First-principles data

compound  symmetry  case  method  remark  result
(110) Mn2Ag2AsS6 surface  No. 12  5.1 Å film  r²SCAN  not the ground state  work function φ 5.53 eV
Ge2Si10H3  -  nanosheet, with F for the outermost H  sX-LDA  -  calculated minimum direct band gap 1.213 eV